Computed values

Compound & Symmetry & Method & Average volume per atom [A^3/atom] \\
\hline
Ca6CuAg2 & Immm & r²SCAN & 31 \\
Fr2PuSe3 & C2/m & r²SCAN+rVV10 & 37 \\